According to ωB97M-V//ωB97X-D3(BJ), the gas-phase dissociative electron attachment e⁻ + Si(GeH3)(OMe)3 → Si(GeH3)(OMe)2 + OCH3⁻ (remark: not checked against measurements) has a 0 K thermochemical threshold energy of 3.59 eV.

According to CCSD(T)//ωB97X-D3(BJ), the gas-phase DEA reaction LaCl2Br + e⁻ → LaClBr + Cl⁻ (remark: not checked against measurements) has a 0 K thermochemical threshold energy of 1.77 eV.

At the CCSD(T)//ωB97X-D3(BJ) level, the gas-phase dissociative ionization e⁻ + SiH2=NH → SiH2⁺ + NH + 2 e⁻ (parent molecule: silanimine) (remark: not checked against measurements) shows a 0 K thermochemical threshold energy of 13.73 eV.

At the CCSD(T)//ωB97X-D3(BJ) level, the electron-induced loss of a singly charged oxygen cation from gas-phase MnO2 leaving neutral MnO and 2 free electrons (remark: not checked against measurements; some of this molecule's thresholds have a large triples correction; spin-contaminated) shows a 0 K thermochemical threshold energy of 17.94 eV.

At the r2SCAN-D4//ωB97X-D3(BJ) level, the EI fragmentation RhH(CO)3 + e⁻ → [CO]⁺ + RhH(CO)2 + 2e⁻ (gas phase) (remark: not checked against measurements) shows a 0 K thermochemical threshold energy of 15.51 eV.

According to ωB97M-V//ωB97X-D3(BJ), the electron-induced heterolytic cleavage RuF6 → RuF5⁺ + F⁻ in the gas phase (remark: not checked against measurements) has a 0 K thermochemical threshold energy of 10.55 eV.

According to B2GP-PLYP-D3(BJ)//ωB97X-D3(BJ), the gas-phase dissociative electron attachment e⁻ + SiMe(SH) → SiMe⁻ + SH (remark: not checked against measurements) has a 0 K thermochemical threshold energy of 3.00 eV.

At the PBE0-D3(BJ)//ωB97X-D3(BJ) level, the EI fragmentation Y(OH)2 + e⁻ → [OH]⁺ + Y(OH) + 2e⁻ (gas phase) (remark: not checked against measurements) shows a 0 K thermochemical threshold energy of 17.96 eV.

According to ωB97M-V//ωB97X-D3(BJ), the electron-induced loss of a singly charged chlorine cation from gas-phase GaCl(OH2) leaving neutral Ga(OH2) and 2 free electrons (remark: not checked against measurements) has a 0 K thermochemical threshold energy of 17.86 eV.

According to B2GP-PLYP-D3(BJ)//ωB97X-D3(BJ), the electron-induced ion-pair dissociation of gaseous SnH2(C2H4) into C2H4⁺ and SnH2⁻ (remark: not checked against measurements) has a 0 K thermochemical threshold energy of 9.73 eV.

According to r2SCAN-D4//ωB97X-D3(BJ), the electron-induced heterolytic cleavage IrF3 → IrF2⁺ + F⁻ in the gas phase (remark: not checked against measurements) has a 0 K thermochemical threshold energy of 10.46 eV.

According to B2GP-PLYP-D3(BJ)//ωB97X-D3(BJ), the gas-phase dissociative ionization e⁻ + Cu(acac)(PH3) → Cu(acac) + PH3⁺ + 2 e⁻ (acac: acetylacetonato) (remark: not checked against measurements) has a 0 K thermochemical threshold energy of 11.19 eV.